cubic TiSnCl₆ in Fm-3m; HSE06; strong optical absorption onset E_onset at 10 μm⁻¹ 3.297 eV; spectral reflectance at 589 nm 15.03 %; index of refraction n for 589 nm light 2.266; 589 nm extinction coefficient 0.000; index of refraction n for 193 nm light 1.838; 193 nm extinction coefficient 0.935
monoclinic Ni₈Fe₂Nb in C2/m; r²SCAN; calculated band-gap energy 0.00 eV
NpPt2Ge2 in I4/mmm; BEEF-vdW (remark: not the ground state; doubtful: the run may have ended in a false, metastable or unconverged electronic or spin state); density of states within about 0.2 eV of the Fermi energy 1.816 states/eV per atom; spin polarization P close to the Fermi level 57.83 %; largest single-site spin moment (m_max) 3.959 Bohr magnetons
rhombohedral Zn₇Mn₆ in R-3m; TASK (remark: not the ground state); density of states within about 0.4 eV of the Fermi energy 0.436 states/eV per atom; spin polarization P close to the Fermi level -52.37 %; largest single-site spin moment (m_max) 4.244 Bohr magnetons
tetragonal CuMn₄Hf₅ in P4/mmm; LDA; magnetic moment 0.13 μ_B/atom
trigonal OsMnBaO₆ in P312, -4.5% equibiaxial strain in (0001); r²SCAN; magnetic moment 0.56 μ_B/atom
orthorhombic Pb₂CaSrS₄ in Imma; r²SCAN (remark: doubtful); hole eff. mass (directional harmonic avg.) 0.590 m0
rhombohedral Ti₃Te₄ in R-3, +2% equibiaxial strain in (0001); PET-OMat-S (machine-learned potential); cell volume per atom 29.2 Å³ per atom
orthorhombic Cd₃Sn₂Se₄Te in Imm2; PBEsol; cell volume per atom 32.5 Å³ per atom
PtCuGaAl in F-43m; HSEsol+SOC; lowest Γ-point phonon frequency excluding acoustic modes (imaginary reported as negative) 96.15 cm⁻¹
tetragonal In₄IrZr₅ in P4/mmm; r²SCAN; density of states within about 0.2 eV of the Fermi energy 0.638 states/eV per atom
tetragonal ZnS in I4/m; DD-RSH-CAM; calculated band-gap energy 4.11 eV; vs observed: ZnS (phase not stated): band gap 3.7 eV (0 K)
orthorhombic Cu₃AuSr₄ in Pmm2; PBEsol; cell volume per atom 27.5 Å³ per atom
rhombohedral BiY₃O₆ in R-3; PBEsol (remark: without LO-TO splitting); top zone-centre optical mode 566 cm⁻¹
Au5In in P2/m; HSE12; cell volume per atom 18.1 Å³ per atom
orthorhombic GaPt₂Ca₂ in Immm; PET-OMat-S (machine-learned potential); G_VRH 34.32 GPa; Hill-averaged Young's modulus 90.16 GPa; ν_H 0.314; longitudinal sound velocity v_l (polycrystalline) 3.906 km s⁻¹; transverse wave speed c_T in a polycrystalline solid 2.036 km s⁻¹; Debye characteristic temperature from elastic data 243.3 K
cubic YbB₁₂ in Fm-3m; r²SCAN; calculated band-gap energy 0.00 eV; vs observed: optical gap 0.04 eV (Kondo insulator gap, approximate value, optical conductivity)
trigonal Al₆CuIr₃ in P3m1, -1% equibiaxial strain in (0001); r²SCAN; lattice strain perpendicular to the (0001) planes 0.692 %
tetragonal ZnFe₂CrN in P4/mmm; GAM (remark: doubtful); G_VRH 66.18 GPa; Hill-averaged Young's modulus 164.4 GPa; single-crystal elastic constant C11 222.2 GPa; single-crystal elastic constant C12 82.22 GPa; single-crystal elastic constant C13 48.60 GPa; single-crystal elastic constant C33 168.7 GPa
tetragonal Pd₄NiPt₅ in P4/mmm; PET-OMat-S (machine-learned potential); lowest Γ-point phonon frequency excluding acoustic modes (imaginary reported as negative) 33.27 cm⁻¹
rhombohedral Rh in R-3m; r²SCAN+rVV10; density of states within about 0.2 eV of the Fermi energy 1.486 states/eV per atom; average electron speed at the Fermi level 4.108 10⁵ m/s
triclinic Ag₂SrSiS₃Se in P1; HSE06; calculated min. direct gap 2.176 eV; hole eff. mass (directional harmonic avg.) 0.402 m0
tetragonal CoTe in I-4m2; PBEsol; cell volume per atom 21.7 Å³ per atom
monoclinic W₈Ta₂Zr in C2/m; r²SCAN; incompressibility 263 GPa